Simulation summary

Crystal; Case; Theory; Remark; Reverse activation barrier from the separately adsorbed products [eV]
the reaction CH3CH2OH* → CH3CH2O* + H* on Ru(0001) precovered with 1.9 (Cp) per nm²; 1.59 nm² cell; RPBE//rev-vdW-DF2; -; 1.09
SiH4* → SiH3* + H* on Mo(110) precovered with 3.6 Br/nm²; periodic surface cell of 1.12 square nanometres; r²SCAN+rVV10//rev-vdW-DF2; "the same calculation in rev-vdW-DF2 missed its lab check on clean surfaces' barriers; an adsorbed state may be short-lived"; 0.63